Relaxed structures from a DFT study of these cases:
- MoCl5 adsorbed on a full inhibitor layer of p-toluidine (bound by toluidine → C7H8N* + ½ H2; 5.6 per nm²) on bare TiN(100)
- the reaction MoCl5 → MoCl4* + Cl* at a full inhibitor layer of p-toluidine (bound by toluidine → C7H8N* + ½ H2; 5.6 per nm²) on bare TiN(100)
- the reaction [C7H8N]* + MoCl5 → Cl* + [C7H8N]MoCl4 at a full inhibitor layer of p-toluidine (bound by toluidine → C7H8N* + ½ H2; 5.6 per nm²) on bare TiN(100)
- MoCl5 adsorbed on a full inhibitor layer of p-toluidine (bound by toluidine → C7H8N* + ½ H2; 5.6 per nm²), less one molecule per cell, on bare TiN(100)
- the reaction [C7H8N]* + MoCl5 → Cl* + [C7H8N]MoCl4* at a full inhibitor layer of p-toluidine (bound by toluidine → C7H8N* + ½ H2; 5.6 per nm²), less one molecule per cell, on bare TiN(100)
- the reaction MoCl5 → MoCl4* + Cl* at a full inhibitor layer of p-toluidine (bound by toluidine → C7H8N* + ½ H2; 5.6 per nm²), less one molecule per cell, on bare TiN(100)

They can include metastable forms and reference structures, such as a clean host or a free molecule. Learned potentials proposed many of the starting structures, and made any amorphous part.

A slab (C56ClH64N88Ti80), relaxed in r2SCAN+rVV10 with the first 80 atoms held:
289
Lattice="13.3585 0 0 0 13.3585 0 0 0 32.5" pbc="T T F"
N 0 0 6
N 6.679 0 6
Ti 4.676 0.668 6
Ti 11.355 0.668 6
N 2.672 1.336 6
N 9.351 1.336 6
Ti 0.668 2.004 6
Ti 7.347 2.004 6
N 5.343 2.672 6
N 12.023 2.672 6
Ti 3.34 3.34 6
Ti 10.019 3.34 6
N 1.336 4.008 6
N 8.015 4.008 6
Ti 6.011 4.676 6
Ti 12.691 4.676 6
N 4.008 5.343 6
N 10.687 5.343 6
Ti 2.004 6.011 6
Ti 8.683 6.011 6
N 0 6.679 6
N 6.679 6.679 6
Ti 4.676 7.347 6
Ti 11.355 7.347 6
N 2.672 8.015 6
N 9.351 8.015 6
Ti 0.668 8.683 6
Ti 7.347 8.683 6
N 5.343 9.351 6
N 12.023 9.351 6
Ti 3.34 10.019 6
Ti 10.019 10.019 6
N 1.336 10.687 6
N 8.015 10.687 6
Ti 6.011 11.355 6
Ti 12.691 11.355 6
N 4.008 12.023 6
N 10.687 12.023 6
Ti 2.004 12.691 6
Ti 8.683 12.691 6
Ti 0 0 8.112
Ti 6.679 0 8.112
N 4.676 0.668 8.112
N 11.355 0.668 8.112
Ti 2.672 1.336 8.112
Ti 9.351 1.336 8.112
N 0.668 2.004 8.112
N 7.347 2.004 8.112
Ti 5.343 2.672 8.112
Ti 12.023 2.672 8.112
N 3.34 3.34 8.112
N 10.019 3.34 8.112
Ti 1.336 4.008 8.112
Ti 8.015 4.008 8.112
N 6.011 4.676 8.112
N 12.691 4.676 8.112
Ti 4.008 5.343 8.112
Ti 10.687 5.343 8.112
N 2.004 6.011 8.112
N 8.683 6.011 8.112
Ti 0 6.679 8.112
Ti 6.679 6.679 8.112
N 4.676 7.347 8.112
N 11.355 7.347 8.112
Ti 2.672 8.015 8.112
Ti 9.351 8.015 8.112
N 0.668 8.683 8.112
N 7.347 8.683 8.112
Ti 5.343 9.351 8.112
Ti 12.023 9.351 8.112
N 3.34 10.019 8.112
N 10.019 10.019 8.112
Ti 1.336 10.687 8.112
Ti 8.015 10.687 8.112
N 6.011 11.355 8.112
N 12.691 11.355 8.112
Ti 4.008 12.023 8.112
Ti 10.687 12.023 8.112
N 2.004 12.691 8.112
N 8.683 12.691 8.112
N 13.356 0.003 10.244
Ti 4.685 0.672 10.24
Ti 11.341 0.655 10.242
Ti 0.666 2.002 10.222
Ti 7.35 2.033 10.248
N 5.344 2.674 10.242
Ti 3.342 3.321 10.237
N 1.334 4.005 10.237
Ti 12.658 4.642 10.211
Ti 5.984 4.682 10.233
Ti 8.695 5.95 10.22
Ti 2.039 5.997 10.229
N 0.012 6.674 10.245
N 6.684 6.678 10.233
Ti 11.355 7.32 10.209
Ti 4.672 7.36 10.222
N 2.669 8.016 10.231
N 9.346 8.012 10.237
Ti 0.684 8.723 10.215
Ti 7.316 8.693 10.215
N 12.025 9.349 10.229
Ti 3.345 10.018 10.229
Ti 10.039 10.062 10.209
N 8.016 10.688 10.232
Ti 6.01 11.354 10.236
Ti 12.7 11.36 10.239
N 4.009 12.026 10.238
Ti 2.001 12.687 10.23
Ti 8.667 12.698 10.232
N 6.678 0.009 10.261
N 2.672 1.332 10.259
N 9.346 1.346 10.254
N 12.016 2.656 10.261
Ti 10.035 3.354 10.251
N 8.013 4.005 10.264
N 4.007 5.342 10.253
N 10.689 5.339 10.269
N 5.341 9.356 10.253
N 1.338 10.692 10.256
N 10.687 12.031 10.266
Ti 9.335 1.348 12.248
Ti 5.336 2.674 12.24
Ti 1.341 4.005 12.22
Ti 6.668 6.704 12.214
Ti 13.34 6.675 12.226
Ti 2.666 8.018 12.224
Ti 9.369 8 12.2
Ti 12.044 9.353 12.208
Ti 8.006 10.674 12.216
Ti 4.014 12.018 12.226
Ti 13.356 13.346 12.239
N 11.323 0.625 12.345
N 4.688 0.663 12.341
N 0.664 2.01 12.293
N 7.343 2.053 12.347
N 5.975 4.701 12.302
N 12.721 4.67 12.279
N 2.006 6.002 12.344
N 8.684 6.017 12.33
N 4.679 7.367 12.295
N 11.363 7.38 12.287
N 0.661 8.663 12.338
N 7.372 8.678 12.331
N 3.335 10.021 12.311
N 10.019 9.983 12.29
N 2.003 12.689 12.304
N 8.669 12.699 12.308
N 3.327 3.32 12.356
N 10.039 3.337 12.373
N 6.008 11.339 12.354
N 12.712 11.349 12.363
Ti 6.683 0.023 12.548
Ti 10.732 5.34 12.453
Ti 2.642 1.325 12.554
Ti 12.036 2.649 12.57
Ti 7.999 4.087 12.607
Ti 4.004 5.371 12.561
Ti 5.341 9.351 12.573
Ti 1.341 10.696 12.605
Ti 10.662 12.048 12.606
H 10.343 10.637 14.273
H 1.86 6.902 14.433
N 6.898 0.103 14.488
N 2.452 1.038 14.494
N 12.317 2.398 14.477
N 7.734 4.288 14.544
N 4.158 5.496 14.526
H 8.653 6.84 14.517
N 5.292 9.102 14.515
N 1.632 10.602 14.534
N 10.391 11.634 14.491
H 4.925 1.987 14.594
H 2.46 10.015 14.638
H 2.518 0.042 14.696
H 13.301 2.241 14.68
Cl 11.178 5.615 14.734
H 5.35 8.105 14.719
H 9.674 2.752 14.763
H 1.969 3.675 14.768
H 4.935 11.745 14.794
H 7.598 12.788 14.794
H 7.335 3.413 14.891
H 4.995 5.021 14.862
H 12.982 12.31 15.183
C 2.296 6.811 15.421
H 8.445 10.102 15.416
C 5.466 1.806 15.521
C 8.27 6.51 15.472
C 6.472 0.828 15.575
C 7.751 5.21 15.583
C 3.495 6.092 15.582
C 2.216 1.723 15.666
C 11.6 2.397 15.651
C 10.218 2.591 15.685
C 1.943 3.1 15.692
C 5.182 9.801 15.699
C 4.952 11.186 15.726
C 1.222 10.988 15.798
C 9.819 11.734 15.757
C 0.182 11.903 16.022
C 8.844 10.802 16.151
H 0.656 7.822 16.342
H 10.914 0.094 16.394
C 1.597 7.307 16.513
H 8.945 8.267 16.471
H 4.248 3.182 16.611
C 8.448 7.313 16.589
C 5.031 2.438 16.68
C 10.229 12.676 16.698
C 7.024 0.552 16.837
H 2.709 9.78 16.772
C 2.244 1.048 16.899
H 13.303 1.943 16.864
C 12.258 2.196 16.876
C 9.555 2.661 16.896
H 8.487 2.794 16.899
C 1.681 3.752 16.886
H 1.413 4.8 16.865
C 7.295 4.841 16.863
C 3.985 5.977 16.897
H 5.448 8.067 16.94
C 5.257 9.133 16.933
C 1.897 10.479 16.921
C 4.776 11.85 16.925
H 4.574 12.913 16.914
H 7.797 13.164 16.9
H 2.437 13.34 16.909
H 6.837 3.873 16.989
H 4.93 5.473 17.057
C 13.236 12.297 17.315
C 8.387 10.75 17.455
H 12.484 13.051 17.475
H 7.619 10.033 17.713
C 2.062 7.143 17.817
C 5.568 2.14 17.932
C 8.074 6.9 17.867
C 6.584 1.184 17.98
C 7.457 5.655 17.968
C 3.29 6.496 17.974
C 9.803 12.584 18.017
C 2.023 1.719 18.088
C 11.589 2.311 18.078
C 10.22 2.577 18.116
C 1.728 3.081 18.111
C 5.073 9.813 18.128
C 1.555 10.865 18.205
C 4.83 11.185 18.152
C 8.893 11.612 18.428
C 0.536 11.784 18.43
H 0.562 8.386 18.727
H 10.185 13.3 18.736
H 7.044 0.927 18.93
H 4.542 3.741 18.936
H 7.121 5.297 18.937
H 9.155 8.432 18.921
H 2.051 1.161 19.019
H 12.143 2.182 19.005
H 3.71 6.386 18.971
C 1.256 7.591 18.998
H 2.107 10.451 19.042
C 8.333 7.735 19.085
H 5.108 9.258 19.061
C 5.082 2.824 19.175
H 8.42 2.819 19.261
H 0.424 4.253 19.347
C 9.498 2.775 19.415
C 1.415 3.793 19.391
H 0.669 6.762 19.404
H 7.456 8.329 19.364
C 4.604 11.935 19.429
H 3.679 12.517 19.38
H 2.13 4.597 19.588
H 5.414 12.645 19.622
H 4.395 2.183 19.737
H 5.913 3.069 19.843
H 1.897 7.957 19.804
C 0.14 12.214 19.812
H 13.299 13.288 19.85
H 9.802 3.713 19.889
H 8.582 7.104 19.941
H 7.441 11.099 19.926
C 8.453 11.5 19.858
H 9.712 1.972 20.128
H 12.583 11.709 20.136
H 1.434 3.107 20.239
H 4.536 11.259 20.283
H 9.107 10.826 20.422
H 8.476 12.468 20.362
H 0.919 11.983 20.541

A molecule (C7Cl4H8MoN, net moment 1 μB), relaxed in r2SCAN+rVV10:
21
C7Cl4H8MoN
C 1.917 -0.162 3.12
C 1.09 -0.199 1.871
C 0.708 -1.409 1.291
C -0.071 -1.439 0.147
C -0.479 -0.245 -0.457
N -1.284 -0.315 -1.599
C -0.117 0.974 0.124
C 0.656 0.985 1.269
H 2.738 0.551 3.028
H 1.314 0.153 3.976
H 2.336 -1.14 3.35
H 1.028 -2.342 1.739
H -0.353 -2.387 -0.299
H -1.842 -1.166 -1.619
H -0.464 1.9 -0.313
H 0.925 1.936 1.715
Mo -1.557 0.714 -3.178
Cl -3.476 -0.579 -3.515
Cl -0.686 -0.229 -5.062
Cl -2.806 2.53 -2.678
Cl 0.423 1.868 -2.909
